Relaxed structures from a DFT study of Si on C's site at the perfect 60° dislocation in C (Fd-3m)

They can include metastable forms and reference structures, such as a clean host or a free molecule. Learned potentials proposed many of the starting structures, and made any amorphous part.

The defect in the dipole's cell (C575Si), relaxed in r2SCAN:
576
Lattice="12.0139 -12.4428 -0.6618 14.2418 12.4428 0.4701 0 0 10.0687" pbc="T T T"
C 15.656 -0.222 -0.069
C 17.006 0.349 -0.085
C 12.982 -10.643 0.024
C 14.508 -10.137 0.042
C 10.176 -2.404 0.029
C 14.487 -2.337 0.018
C 11.551 -1.851 -0.011
C 15.906 -1.778 0.016
C 10.154 -10.097 0.059
C 10.253 -8.559 0.098
C 14.613 -8.587 0.074
C 16.13 -8.094 0.107
C 11.711 -8.049 0.081
C 11.745 -6.506 0.09
C 16.146 -6.515 0.112
C 8.885 -6.011 0.147
C 13.195 -5.985 0.08
C 8.872 -4.509 0.131
C 13.161 -4.431 0.063
C 17.611 -4.395 0.135
C 10.268 -3.951 0.08
C 14.601 -3.898 0.062
C 7.423 -2.123 0.141
Si 19.151 -2.102 0.138
C 7.452 -6.493 0.221
C 17.632 -5.992 0.151
C 19.136 -3.928 0.185
C 7.206 -0.684 0.197
C 6.019 -4.047 0.327
C 20.959 -1.615 0.331
C 4.586 -4.474 0.395
C 6.043 -2.591 0.36
C 25.509 -0.261 0.43
C 21.232 -0.095 0.376
C 22.715 0.328 0.436
C 3.334 -1.868 0.522
C 22.942 1.867 0.543
C 3.573 -0.316 0.631
C 0.766 0.254 0.636
C 5.084 0.115 0.695
C 20.217 2.579 0.706
C 20.241 4.036 0.739
C 21.675 4.464 0.671
C 5.44 1.656 0.754
C 18.808 6.483 0.845
C 19.047 0.665 0.872
C 7.201 2.145 0.904
C 18.836 2.109 0.922
C 7.14 3.769 0.883
C 8.645 4.347 0.93
C 17.385 4.5 0.934
C 8.621 5.952 0.913
C 17.374 6.001 0.918
C 10.333 1.778 1.044
C 11.759 2.333 1.046
C 16.073 2.402 1.038
C 11.654 3.89 1.002
C 15.987 3.945 0.985
C 13.094 4.423 1.001
C 13.064 5.977 0.985
C 10.113 6.49 0.953
C 14.516 6.499 0.975
C 14.554 8.042 0.985
C 10.138 8.074 0.96
C 11.657 8.574 0.992
C 16.013 8.553 0.968
C 11.773 10.128 1.025
C 16.118 10.094 1.007
C 13.294 10.635 1.042
C 9.233 -0.343 1.145
C 10.585 0.221 1.131
C 14.696 1.847 1.075
C 13.509 -0.261 1.181
C 17.827 -0.084 1.237
C 14.898 0.289 1.165
C 10.818 -10.626 1.295
C 12.304 -10.116 1.295
C 12.412 -8.569 1.328
C 13.899 -8.058 1.334
C 13.928 -6.502 1.342
C 10.998 -4.454 1.339
C 15.368 -4.409 1.34
C 12.414 -3.918 1.314
C 12.307 -2.362 1.267
C 16.704 -2.272 1.34
C 9.446 -1.922 1.284
C 13.709 -1.822 1.253
C 9.561 -8.036 1.378
C 9.593 -6.516 1.391
C 18.393 -6.516 1.44
C 11.025 -5.993 1.356
C 15.403 -5.984 1.356
C 8.167 -4.053 1.418
C 16.836 -3.858 1.364
C 8.13 -2.586 1.359
C 6.732 -6.005 1.522
C 6.738 -4.53 1.534
C 19.886 -4.368 1.484
C 21.425 -3.829 1.546
C 18.107 -1.604 1.454
C 21.55 -2.239 1.594
C 23.115 -1.776 1.64
C 20.517 0.526 1.589
C 3.893 -3.943 1.691
C 3.962 -2.427 1.74
C 5.366 -2.014 1.702
C 23.345 -0.227 1.685
C 24.855 0.269 1.705
C 22.282 2.413 1.839
C 7.131 -0.625 1.898
C 5.664 -0.499 1.935
C 1.425 -0.275 1.886
C 2.945 0.224 1.911
C 20.853 1.998 1.873
C 22.361 3.932 1.89
C 3.177 1.765 1.961
C 4.771 2.235 2.009
C 4.85 3.809 2.04
C 6.381 4.303 2.11
C 19.525 4.511 2.054
C 19.527 5.989 2.065
C 8.037 1.678 2.227
C 18.161 2.491 2.24
C 9.422 3.846 2.22
C 18.111 4.005 2.179
C 10.889 4.399 2.243
C 15.255 4.449 2.244
C 10.857 5.971 2.227
C 15.233 5.987 2.226
C 7.876 6.471 2.158
C 12.333 6.492 2.241
C 16.664 6.511 2.191
C 16.698 8.027 2.204
C 8.34 0.147 2.302
C 12.534 1.817 2.331
C 16.818 1.913 2.314
C 9.519 2.279 2.26
C 13.938 2.358 2.315
C 13.838 3.912 2.268
C 12.368 8.049 2.25
C 13.855 8.561 2.256
C 13.97 10.109 2.29
C 15.458 10.62 2.291
C 11.344 -0.29 2.424
C 12.732 0.256 2.41
C 12.981 -10.642 2.541
C 14.482 -2.335 2.542
C 11.551 -1.852 2.512
C 15.902 -1.783 2.547
C 15.699 -0.22 2.465
C 17.085 0.384 2.456
C 10.148 -10.101 2.572
C 14.506 -10.135 2.559
C 10.25 -8.56 2.614
C 14.614 -8.584 2.591
C 11.71 -8.05 2.597
C 16.132 -8.09 2.624
C 11.744 -6.507 2.607
C 16.149 -6.507 2.629
C 13.195 -5.985 2.597
C 13.161 -4.431 2.58
C 10.268 -3.953 2.603
C 14.6 -3.898 2.58
C 10.178 -2.406 2.55
C 7.385 -2.044 2.571
C 7.45 -6.5 2.741
C 8.885 -6.016 2.673
C 17.641 -5.978 2.669
C 8.873 -4.518 2.659
C 17.611 -4.366 2.651
C 19.111 -3.792 2.695
C 19.032 -2.146 2.702
C 6.022 -4.027 2.838
C 20.819 -1.659 2.83
C 4.588 -4.465 2.909
C 6.041 -2.553 2.861
C 25.512 -0.26 2.949
C 21.092 -0.121 2.872
C 22.676 0.318 2.939
C 3.342 -1.869 3.046
C 22.926 1.863 3.055
C 3.599 -0.323 3.164
C 5.184 0.116 3.232
C 0.763 0.254 3.154
C 20.219 2.544 3.239
C 21.673 4.455 3.191
C 5.474 1.658 3.277
C 20.238 4.018 3.261
C 7.197 2.139 3.423
C 7.142 3.768 3.405
C 17.384 4.509 3.441
C 8.62 5.949 3.435
C 17.374 6.007 3.426
C 18.81 6.49 3.359
C 18.873 2.034 3.528
C 11.652 3.889 3.52
C 15.985 3.949 3.499
C 8.646 4.345 3.452
C 13.093 4.423 3.519
C 13.064 5.976 3.503
C 10.112 6.491 3.472
C 14.516 6.499 3.493
C 14.554 8.042 3.504
C 10.134 8.076 3.478
C 11.656 8.574 3.511
C 16.014 8.552 3.487
C 11.777 10.128 3.547
C 16.121 10.094 3.529
C 10.538 0.22 3.637
C 10.322 1.774 3.559
C 14.695 1.848 3.589
C 11.755 2.329 3.563
C 16.07 2.407 3.552
C 13.295 10.634 3.563
C 9.144 -0.363 3.654
C 13.51 -0.26 3.691
C 14.898 0.287 3.676
C 10.812 -10.627 3.811
C 12.302 -10.117 3.812
C 12.411 -8.57 3.845
C 12.414 -3.919 3.831
C 12.307 -2.363 3.785
C 16.724 -2.291 3.842
C 9.426 -1.908 3.792
C 13.707 -1.824 3.77
C 17.909 -0.151 3.803
C 13.898 -8.059 3.851
C 9.564 -8.036 3.896
C 9.596 -6.52 3.908
C 13.927 -6.502 3.859
C 11.026 -5.995 3.874
C 15.403 -5.984 3.873
C 10.999 -4.455 3.856
C 15.365 -4.411 3.857
C 8.148 -4.015 3.92
C 16.832 -3.861 3.879
C 8.093 -2.501 3.86
C 18.214 -1.691 3.89
C 18.393 -6.507 3.954
C 6.732 -5.999 4.035
C 6.734 -4.521 4.045
C 19.876 -4.319 3.989
C 21.412 -3.821 4.06
C 21.5 -2.244 4.094
C 23.099 -1.773 4.142
C 3.902 -3.941 4.21
C 5.41 -2.007 4.228
C 23.327 -0.23 4.192
C 24.848 0.269 4.215
C 20.6 0.491 4.166
C 19.127 0.614 4.201
C 3.984 -2.421 4.262
C 1.422 -0.274 4.398
C 2.936 0.224 4.42
C 20.896 2.005 4.398
C 22.301 2.418 4.361
C 22.368 3.934 4.409
C 5.76 -0.533 4.513
C 3.176 1.767 4.472
C 4.773 2.24 4.523
C 4.851 3.813 4.555
C 6.382 4.308 4.625
C 19.521 4.52 4.566
C 19.528 5.995 4.578
C 18.126 2.576 4.74
C 9.419 3.842 4.738
C 18.091 4.043 4.682
C 10.855 5.971 4.744
C 15.234 5.987 4.744
C 7.866 6.491 4.662
C 16.667 6.508 4.709
C 16.703 8.027 4.722
C 8.036 1.655 4.756
C 12.535 1.817 4.846
C 16.806 1.918 4.815
C 9.517 2.271 4.779
C 13.94 2.358 4.831
C 13.84 3.912 4.785
C 10.888 4.398 4.76
C 15.257 4.45 4.761
C 12.332 6.492 4.759
C 12.366 8.048 4.768
C 13.854 8.561 4.773
C 13.969 10.109 4.807
C 15.455 10.62 4.807
C 11.343 -0.291 4.933
C 8.393 0.104 4.891
C 12.733 0.257 4.917
C 11.549 -1.851 5.024
C 15.662 -0.227 4.967
C 17.017 0.338 4.954
C 12.982 -10.642 5.058
C 10.15 -10.102 5.093
C 14.509 -10.136 5.076
C 10.251 -8.561 5.132
C 14.614 -8.584 5.109
C 11.71 -8.05 5.115
C 16.133 -8.09 5.141
C 11.743 -6.507 5.124
C 16.15 -6.506 5.146
C 13.194 -5.986 5.115
C 13.159 -4.432 5.097
C 10.267 -3.951 5.115
C 14.598 -3.9 5.096
C 10.175 -2.404 5.063
C 14.486 -2.34 5.052
C 15.912 -1.788 5.053
C 8.885 -6.011 5.182
C 17.642 -5.976 5.186
C 8.871 -4.51 5.165
C 17.611 -4.364 5.167
C 19.115 -3.784 5.213
C 19.043 -2.158 5.187
C 7.422 -2.123 5.176
C 7.206 -0.684 5.232
C 7.452 -6.493 5.255
C 20.832 -1.662 5.348
C 4.586 -4.474 5.429
C 6.019 -4.047 5.361
C 6.043 -2.591 5.394
C 21.183 -0.123 5.406
C 25.507 -0.261 5.464
C 22.696 0.31 5.47
C 3.335 -1.868 5.557
C 22.932 1.861 5.578
C 3.574 -0.316 5.665
C 5.084 0.115 5.729
C 0.766 0.255 5.67
C 20.217 2.581 5.74
C 21.675 4.464 5.705
C 5.441 1.657 5.788
C 20.241 4.037 5.773
C 19.051 0.674 5.901
C 7.201 2.145 5.939
C 7.14 3.77 5.917
C 8.615 5.962 5.946
C 18.808 6.483 5.879
C 18.835 2.113 5.957
C 11.654 3.89 6.037
C 15.987 3.946 6.018
C 8.643 4.349 5.965
C 13.094 4.424 6.036
C 17.385 4.501 5.968
C 13.064 5.977 6.019
C 17.375 6.002 5.952
C 10.109 6.495 5.987
C 14.516 6.499 6.01
C 14.555 8.042 6.019
C 10.128 8.08 5.993
C 11.651 8.576 6.026
C 16.014 8.553 6.002
C 16.119 10.094 6.041
C 10.333 1.777 6.078
C 14.696 1.846 6.107
C 11.759 2.332 6.08
C 16.074 2.402 6.068
C 11.764 10.129 6.058
C 13.292 10.635 6.076
C 9.232 -0.343 6.18
C 13.509 -0.262 6.213
C 17.855 -0.107 6.237
C 10.584 0.221 6.165
C 14.9 0.286 6.197
C 10.816 -10.627 6.328
C 12.304 -10.116 6.329
C 12.412 -3.919 6.348
C 12.305 -2.363 6.3
C 16.723 -2.282 6.347
C 9.445 -1.922 6.319
C 13.707 -1.824 6.284
C 12.412 -8.569 6.362
C 13.899 -8.058 6.368
C 9.56 -8.036 6.412
C 9.593 -6.517 6.425
C 13.928 -6.502 6.376
C 11.024 -5.994 6.39
C 15.403 -5.983 6.39
C 10.997 -4.455 6.373
C 15.365 -4.409 6.372
C 16.832 -3.857 6.392
C 8.129 -2.586 6.394
C 18.212 -1.669 6.355
C 18.392 -6.508 6.47
C 19.874 -4.321 6.506
C 8.166 -4.053 6.452
C 6.732 -6.005 6.556
C 6.738 -4.53 6.568
C 21.411 -3.822 6.58
C 21.499 -2.248 6.612
C 20.505 0.524 6.622
C 3.894 -3.944 6.726
C 5.366 -2.014 6.737
C 23.102 -1.774 6.661
C 23.337 -0.23 6.714
C 24.852 0.268 6.736
C 3.963 -2.427 6.774
C 7.131 -0.625 6.932
C 1.425 -0.275 6.92
C 2.946 0.224 6.945
C 20.852 1.997 6.906
C 22.28 2.412 6.872
C 22.36 3.931 6.924
C 5.664 -0.5 6.969
C 3.178 1.766 6.995
C 4.771 2.236 7.043
C 4.851 3.811 7.074
C 6.381 4.306 7.142
C 19.525 4.511 7.088
C 19.527 5.989 7.099
C 18.11 4.006 7.213
C 7.866 6.489 7.177
C 16.664 6.511 7.226
C 16.698 8.027 7.238
C 8.34 0.147 7.337
C 8.037 1.678 7.261
C 16.821 1.908 7.333
C 9.519 2.279 7.293
C 13.939 2.358 7.348
C 18.161 2.493 7.271
C 9.421 3.845 7.252
C 13.839 3.912 7.302
C 10.889 4.399 7.276
C 15.256 4.449 7.277
C 10.856 5.972 7.259
C 15.233 5.986 7.26
C 12.333 6.492 7.274
C 12.367 8.049 7.282
C 13.855 8.561 7.288
C 13.971 10.109 7.322
C 15.459 10.62 7.323
C 12.732 0.256 7.442
C 12.535 1.817 7.364
C 11.551 -1.852 7.545
C 11.344 -0.29 7.458
C 15.7 -0.221 7.489
C 17.092 0.377 7.467
C 12.981 -10.642 7.575
C 10.148 -10.101 7.605
C 14.506 -10.135 7.593
C 10.25 -8.56 7.647
C 14.613 -8.584 7.625
C 11.71 -8.05 7.631
C 11.744 -6.507 7.641
C 13.195 -5.986 7.631
C 13.16 -4.431 7.614
C 10.268 -3.953 7.637
C 14.6 -3.898 7.611
C 10.178 -2.406 7.585
C 14.483 -2.335 7.562
C 7.385 -2.045 7.606
C 15.904 -1.783 7.562
C 16.132 -8.09 7.658
C 16.149 -6.507 7.663
C 8.885 -6.016 7.708
C 17.64 -5.979 7.701
C 8.873 -4.518 7.693
C 17.608 -4.367 7.681
C 19.104 -3.792 7.723
C 19.008 -2.145 7.663
C 7.45 -6.5 7.775
C 4.588 -4.465 7.944
C 6.022 -4.027 7.873
C 6.041 -2.553 7.896
C 20.826 -1.656 7.858
C 21.093 -0.12 7.903
C 25.513 -0.26 7.98
C 22.677 0.319 7.97
C 3.342 -1.869 8.08
C 22.927 1.863 8.088
C 3.599 -0.323 8.198
C 0.764 0.254 8.186
C 21.672 4.455 8.225
C 5.184 0.116 8.266
C 5.474 1.658 8.31
C 20.219 2.544 8.272
C 20.238 4.018 8.295
C 7.142 3.768 8.436
C 18.81 6.49 8.393
C 7.197 2.139 8.456
C 15.986 3.947 8.531
C 8.646 4.344 8.479
C 17.384 4.508 8.475
C 8.62 5.947 8.458
C 13.064 5.976 8.536
C 17.374 6.007 8.461
C 10.112 6.49 8.503
C 14.516 6.498 8.527
C 14.555 8.042 8.537
C 10.135 8.076 8.509
C 11.656 8.574 8.541
C 16.014 8.552 8.521
C 10.322 1.774 8.593
C 14.696 1.847 8.62
C 18.872 2.035 8.561
C 11.755 2.329 8.597
C 16.072 2.403 8.581
C 11.652 3.888 8.554
C 13.094 4.422 8.553
C 11.778 10.127 8.57
C 16.121 10.094 8.563
C 13.296 10.634 8.59
C 9.144 -0.363 8.688
C 13.511 -0.26 8.722
C 10.539 0.22 8.671
C 14.898 0.287 8.706
C 10.815 -10.626 8.844
C 12.303 -10.116 8.845
C 12.309 -2.363 8.818
C 16.697 -2.277 8.845
C 9.426 -1.908 8.827
C 13.71 -1.823 8.8
C 18.11 -1.627 8.787
C 17.875 -0.123 8.789
C 12.412 -8.569 8.879
C 13.898 -8.059 8.885
C 9.565 -8.035 8.93
C 9.596 -6.52 8.943
C 13.927 -6.503 8.893
C 11.026 -5.994 8.908
C 15.402 -5.985 8.907
C 11 -4.455 8.891
C 15.366 -4.411 8.89
C 12.415 -3.919 8.865
C 16.832 -3.861 8.908
C 8.094 -2.501 8.895
C 18.392 -6.515 8.985
C 19.888 -4.371 9.015
C 8.148 -4.015 8.954
C 6.732 -5.999 9.069
C 6.734 -4.521 9.08
C 21.426 -3.83 9.095
C 21.554 -2.237 9.121
C 3.901 -3.941 9.244
C 23.117 -1.776 9.164
C 23.337 -0.227 9.222
C 24.852 0.269 9.247
C 20.608 0.494 9.2
C 19.123 0.608 9.228
C 3.984 -2.421 9.296
C 5.41 -2.007 9.262
C 1.421 -0.274 9.432
C 20.896 2.007 9.431
C 22.303 2.42 9.394
C 22.369 3.935 9.443
C 5.76 -0.533 9.548
C 2.936 0.224 9.454
C 3.175 1.766 9.506
C 4.772 2.239 9.556
C 4.85 3.811 9.589
C 19.521 4.52 9.601
C 19.528 5.995 9.612
C 18.091 4.042 9.716
C 6.381 4.305 9.658
C 7.876 6.471 9.682
C 16.667 6.507 9.744
C 8.037 1.655 9.79
C 16.803 1.919 9.85
C 9.518 2.271 9.812
C 18.126 2.574 9.774
C 9.42 3.842 9.771
C 13.84 3.911 9.819
C 10.888 4.397 9.793
C 15.258 4.448 9.795
C 10.856 5.97 9.776
C 15.234 5.986 9.778
C 12.333 6.491 9.792
C 12.368 8.048 9.8
C 16.702 8.027 9.757
C 13.855 8.561 9.806
C 13.969 10.109 9.839
C 15.454 10.62 9.84
C 8.393 0.104 9.925
C 12.535 1.817 9.88
C 13.94 2.358 9.865
C 11.344 -0.291 9.967
C 12.734 0.257 9.951
